DFT results

- MgIn<sub>2</sub>SbP (#186): MACE-MPA-0 (machine-learned potential) ΔE<sub>f</sub> -0.17 eV per atom
- Al<sub>2</sub>PAs (#160), uniaxial strain ∥ [0001]: +1.5%: PBE average volume per atom 22.4 A^3/atom